| crystal | system | method | remark | activation barrier relative to the adsorbed state [eV] | ΔE_r for forming the adsorbed products from the non-interacting reactants [eV] | ΔE_r for non-interacting reactants going to non-interacting products [eV] |
|---|---|---|---|---|---|---|
| OH-covered Cu₂O(100) (5.6 bridging OH per nm²), a model for native Cu oxide | reaction O-[C4H12NSi]* + MoCl5 → O-MoCl4* + [C4H12NSi]Cl at a full inhibitor layer of bis(dimethylamino)dimethylsilane (bound by SiMe2(NMe2)2 + H* → SiC4H12N* + C2H7N; 1.4 per nm²), 1.43 nm² cell | HSE06-D3(BJ)//r²SCAN+rVV10 | not checked against measurements; its electronic state is in doubt | 2.31 | -1.26 | -1.47 |